Computed values

Q: What does r2SCAN+D3(BJ) give for CdGa2SiO6 (space group P-6m2) (constrained to the ZnGa2SiO6 lattice)?
A: The calculated band gap is 0.00 eV.

Task: estimate the HSE06 result for Li2AuBi (space group Cmcm).
Answer: calculated band gap 0.00 eV